Simulation summary

At the GGA-PBE level, Ca₂SnPCl₃ (space group P4/mmm) shows a density of 2.906 g/cm³, a mean distance to the nearest neighbour of 2.863 Å, a lattice constant a of 5.799 Å, a lattice constant c of 5.714 Å and a mean distance from the Ca site to its 6 nearest neighbours of 2.885 Å. According to GGA-PBEsol, NiSi₂ (space group Fm3̄m) (-2% uniaxial strain parallel to [001]) has a density of 4.896 g/cm³, a mean distance to the nearest neighbour of 2.331 Å, a shortest distance from Si to its first shell of neighbours of 2.331 Å, a longest distance from Si to its first shell of neighbours of 2.331 Å and a mean transverse strain of 0.821 %. Experimentally, unstrained NiSi2 (cubic, Fm-3m) has a density of 4.83 g/cm³ (298 K).